Simulation summary

When Cu3MgCdIn3Si4S16 in P-4 is calculated with HSE06, the theoretical electronic band gap E_g with SOC included is 2.73 eV.

We ran r²SCAN+rVV10 on body-centered cubic francium(110) surface and found that its work function Φ is 2.1 eV.

We ran r²SCAN+rVV10 on Ta3Ir4Al2Sb3(100) surface in Fmm2 (remark: may be polar) and found that its surface energy per unit area is 2.1 J/m2.

When AgHgOF in Cmcm is calculated with r²SCAN+rVV10, the formation energy is -0.8 eV atom⁻¹.

We ran a search for hops corrected in HSE06 (with a learned potential, which alone relaxed some or all structures) on triphylite (lithium iron phosphate) and found that its Li vacancy migration barrier along the lowest-energy path (HSE06) is 0.32 eV.

We ran r2SCAN on molybdenum iron boride in P4/mbm and found that its theoretical density is 8.50 g/cm^3, its energy relative to competing phases is -34 meV atom⁻¹, its atomisation energy per atom is 6.10 eV atom⁻¹ and its N(E_F) is 0.38 per eV per atom. As measured, Mo2FeB2 (P4/mbm) has a density of 8.441 g/cm³.

We ran PBEsol on the (131) surface of LaCeNiCu2 in Cmcm and found that its surface energy per unit area is 1.1 J/m2.

We ran r2SCAN on MoGeSi(001) surface in Cmcm (remark: on (001), next to Mo) and found that its E_a(H2* dissociation, r2SCAN) is 0.25 eV and its r2SCAN saddle-point energy for H2 dissociation is -0.36 eV.

When Mg4HgS5 in I-4 is calculated with r2SCAN, the average volume per atom is 23 A^3/atom.

When BaRu2Sb2 in I4/mmm (elements: metals) is calculated with r²SCAN+rVV10 (remark: another defect is cheaper), the lowest formation energy of an A_B + B_A antisite defect pair is 4.36 eV.

We ran r²SCAN+U on barium iron tantalate(100) surface in P4/mmm and found that its surface energy per unit area is 1.1 J/m2.

When Mn2InN in R-3m is calculated with r2SCAN, the shear elastic modulus is 44 GPa and the Young's modulus E is 113 GPa.

We ran LDA on Th7Co4Ge2Si7 in Pm (compare: mixture) and found that its LDA equilibrium volume is 19.56 A^3/atom, its E_form calculated within the LDA is -0.783 eV atom⁻¹ and its largest atomic magnetic moment in the local density approximation is 0.00 μ_B.

When Pt2SnSb(101) surface in Pmmn is calculated with r2SCAN, the work function Φ is 4.7 eV.

When Mn2FeN3 in I4/mmm is calculated with r2SCAN, the largest site-resolved magnetic moment is 3.38 μ_B, the magnetic polarization J is 0.00 T, the absolute spin polarisation at the Fermi level is 0.00 % and the energy gain of the FM state over the most stable alternative spin configuration is -68 meV per magnetic atom.

We ran r2SCAN on a neutral Al vacancy defect in Ba7CuAl17Se32 in P1 (Al-rich chemical potentials) and found that its energy of formation is 0.3 eV.